Within DFT (r2SCAN), PtAl₃ in Cmcm, #63 is found to have a reflectance (λ = 450 nm) of 59 %, a reflectance (λ = 550 nm) of 57 %, a reflectance (λ = 633 nm) of 60 % and a reflectance (λ = 650 nm) of 61 %. MnCoZn₂ in I4/mmm, #139 was studied in DFT (r2SCAN) (remark: elastically unstable), where its mass density equals 7.96 g/cm³. Within r2SCAN+rVV10, C₇H₁₁NO₅ in P1̄, #2 is found to have an electron effective mass along [100] of 3.2 m_e and an effective electron mass at 4° to the b* axis of 38 m_e. Within DFT (r2SCAN), Ti6IrGa in Pm-3 is found to have an absorption cross section per unit volume of a small sphere in water from 400 to 700 nm of 15 μm²/μm³ and an absorption cross section per unit volume of a small sphere in water from 700 to 1350 nm of 3.7 μm²/μm³.